Calculated properties

Task: estimate the r2SCAN+rVV10 result for CdZnTe2 [Cm].
Answer: constant-volume specific heat capacity at 298 K 0.224 kJ/(kg K)

Task: estimate the DFT-r2SCAN result for Cs2LiLa(BO3)2 [Pbcm].
Answer: constant-volume specific heat capacity at 298 K 0.402 kJ/(kg K)

Q: What does DFT-r2SCAN give for half-Heusler ZrFeTe?
A: The constant-volume specific heat capacity at 298 K is 0.253 kJ/(kg K).

Task: estimate the DFT-r2SCAN result for Zn2SiO4-IV.
Answer: constant-volume specific heat capacity at 298 K 0.551 kJ/(kg K)

Q: What does DFT-r2SCAN give for half-Heusler ScPdSb [F-43m]?
A: The constant-volume specific heat capacity at 298 K is 0.260 kJ/(kg K).

Task: estimate the DFT-r2SCAN result for Cr5CsS8 [C2/m, No. 12].
Answer: constant-volume specific heat capacity at 298 K 0.477 kJ/(kg K)

Task: estimate the r2SCAN+rVV10 result for Ca4Se3S [P2/c].
Answer: constant-volume specific heat capacity at 298 K 0.438 kJ/(kg K)

Task: estimate the r2SCAN+U result for VIn2ScO6 [R3, No. 146].
Answer: constant-volume specific heat capacity at 298 K 0.464 kJ/(kg K)

Task: estimate the r2SCAN+U result for Sr3Fe2Se6O18 [R-3c, No. 167].
Answer: constant-volume specific heat capacity at 298 K 0.491 kJ/(kg K)

Q: What does DFT-r2SCAN give for BaBiO4B [Pnma, No. 62]?
A: The constant-volume specific heat capacity at 298 K is 0.303 kJ/(kg K).

Q: What does DFT-r2SCAN give for Ca10O26P6 [P-3, No. 147]?
A: The constant-volume specific heat capacity at 298 K is 0.725 kJ/(kg K).

Q: What does r2SCAN+rVV10 give for Cs3Er2Br9 [R-3c]?
A: The constant-volume specific heat capacity at 298 K is 0.236 kJ/(kg K).